Simulation summary

compound; symmetry; method; C_abs/V of a small sphere in water (400–700 nm) [μm²/μm³]; C_abs/V of a small sphere in water (700–1350 nm) [μm²/μm³]
AlNiCoZr; F-43m; r2SCAN meta-GGA; 12; 3.4
GaPd8As2; Immm; r2SCAN meta-GGA; 17; 4.5
SnTi2Sc; Cmcm; r2SCAN meta-GGA; 17; 4.0
Rh2Co3Ca2B4; Fmmm; r2SCAN meta-GGA; 18; 4.6
Pd2RhCa5; Pbam; r2SCAN meta-GGA; 28; 7.7
LaRh6GeAs3; P-6m2; r2SCAN meta-GGA; 13; 4.7
Al4Ir3Fe; P4/mmm; r2SCAN meta-GGA; 16; 7.8
Mn; Im-3m; r2SCAN meta-GGA; 18; 14
Sn2Sc2La2O; I4/mmm; r2SCAN meta-GGA; 16; 5.5
SnPdSr; C2/m; r2SCAN meta-GGA; 29; 5.8
CuZr6Sb2; P-62m; r2SCAN meta-GGA; 15; 5.0
Pt5Fe; P-62m; r2SCAN meta-GGA; 13; 2.8